Computed values

A two-dimensional (2D) nanosheet of WSeTe in P-3m1 (1-layer-thick film) was studied in PET-OMat-S+D3(BJ) (machine-learned potential), where its cleavage energy equals 0.59 J m⁻².
Neutral antisite Sc on the Y sublattice (site 1 of 3) in Y6ScGaN8 (yttrium scandium gallium nitride) in C2/m (32-atom host supercell) was studied in B3LYP, where its theoretical max. energy gap near E_F equals 1.880 eV and its theoretical occupied-unoccupied gap equals 1.880 eV.
The (110) surface of L21 Co2NiGe (film 7.9 angstroms in thickness) was studied in DFT (PBEsol), where its D(E) averaged from about 0.2 eV below to about 0.2 eV above E_F equals 1.192 states/eV per atom, its spin polarization P close to the Fermi level equals -48.32 % and its largest on-site spin moment equals 1.102 Bohr magnetons.
Within DFT (r2SCAN), the (110) surface of Ba2CaMoO6 (barium calcium molybdenum oxide) in Fm-3m (film 6.0 angstroms in thickness) is found to have an ionisation energy of 4.93 eV.
Within DFT (PBEsol), TaNbO4 (tantalum niobium oxide) in Pmmm is found to have an enthalpy of formation of -2.67 eV atom⁻¹.
Br substituting for Te (3-fold site) in GeBi2Te4 in R-3m (1 in 16) was studied in r2SCAN+rVV10, where its substitutional energy equals -0.16 eV.
YSc4N5 (yttrium scandium nitride) in I4/m was studied in DFT (PBEsol), where its enthalpy of formation equals -2.02 eV atom⁻¹.
Within PBE+D3(BJ), a substitutional As impurity at the S site in CdI2-type HfS2 (1-in-18 doping, with -1% equibiaxial strain parallel to (0001)) is found to have a lattice constant a of 3.569 Å, a c-axis lattice parameter of 5.715 Å, an average distance from the dopant site to its 3 nearest neighbors of 2.676 Å and a per-atom volume change ΔV/V_0 of -1.081 %.
Within DFT-LDA, L12 Fe3Ni in Pm-3m is found to have a D(E) averaged from about 0.2 eV below to about 0.2 eV above E_F of 1.139 states/eV per atom, a spin polarization P close to the Fermi level of -70.88 % and a largest on-site spin moment of 2.677 Bohr magnetons.
Within PBE+D3(BJ), a two-dimensional (2D) nanosheet of TaNbS4 (tantalum niobium sulfide) in Cm (N = 2 layers) is found to have a cleavage energy of 0.58 J m⁻².
A neutral Ge-site vacancy in MgGeNSb in P3m1 (36-atom host supercell) was studied in DFT (PBE) (remark: doubtful), where its D(E) averaged from about 0.4 eV below to about 0.4 eV above E_F equals 0.200 states/eV per atom.
Within DFT (PBE), the Mn-Fe-Co compound MnFeCo in P3m1 (remark: doubtful: it includes the strain energy of another functional's geometry) is found to have an enthalpy of formation of 0.14 eV atom⁻¹.
A neutral B-site vacancy (next to 6 B) in B6P in R-3m (28-atom host supercell) was studied in DFT (r2SCAN), where its mean radial displacement of the defect's first coordination shell (positive outward) equals 0.040 Å and its maximum host-atom displacement equals 0.258 Å.
Within DFT (r2SCAN), the (11-20) surface of TiSiC2 in P3m1 (film 6.4 angstroms in thickness) is found to have a surface energy σ of 2.13 J m⁻².
Within HSE06@PBE, the (100) surface of LiBiSeTe in Pmn21 (film 6.7 angstroms in thickness) is found to have a theoretical minimum direct energy gap of 1.153 eV.
Within HSE06@PBE, the (11-20) surface of α-GeTe in R3m (film 10.4 angstroms in thickness) is found to have a theoretical E_g of 0.87 eV. As measured, bulk GeTe (R3m) has an optical gap of 0.5 eV.